First-principles data

compound	symmetry	system	functional	Sb–O distance to the 2 nearest O neighbors [Å]	k_stretch(Sb–O) for the 2 nearest O atoms [eV/Å²]	separation between antimony and its 3rd closest neighbouring oxygen atom [Å]	Sb–O bond-stretching force constant k (3rd closest O atom) [eV/Å²]	Sb–O distance (4th nearest O atom) [Å]	Sb–O stretching force constant for the 4th nearest O atom [eV/Å²]
beta-Ga2O3	C2/m	Sb_Ga, oct. Ga site, charge state 0	DFT-PBEsol	2.16	5.1	2.17	4.2	2.23	2.7